Computed values

Si6CSn2Ge3 (space group C2) ((001) in-plane biaxial strain of -0.8%) was studied in SevenNet-0 (machine-learned potential) (remark: without LO-TO splitting), where its highest Γ-point phonon frequency equals 577 cm^-1.
Within r²SCAN+D3(BJ), PtSnS2Se2 (space group C2/m) (+0.8% [001] uniaxial strain) (remark: without LO-TO splitting) is found to have a highest Γ-point phonon frequency of 324 cm^-1.
LuSr2PO6 (space group Fm-3m) (C2/m symmetry prior to optimization) was studied in PBEsol (remark: without LO-TO splitting), where its highest Γ-point phonon frequency equals 834 cm^-1.
Within r²SCAN, Al3CoSc3Ge2 (space group P-62m) ((10-10) in-plane biaxial strain of +0.5%) (remark: without LO-TO splitting) is found to have a highest Γ-point phonon frequency of 387 cm^-1.
LaO2 (space group Immm) was studied in r²SCAN (remark: without LO-TO splitting), where its highest Γ-point phonon frequency equals 872 cm^-1.
Within r²SCAN, CsSrInI6 (space group P312) (remark: without LO-TO splitting) is found to have a highest Γ-point phonon frequency of 145 cm^-1.
ordered ScIn0.5Al1.5As3 (space group Pm) was studied in PET-OMat-S (machine-learned potential) (remark: without LO-TO splitting), where its highest Γ-point phonon frequency equals 261 cm^-1.
Within rVV10, AlBr2I (space group P-1) (at 2 GPa) (remark: without LO-TO splitting) is found to have a highest Γ-point phonon frequency of 428 cm^-1.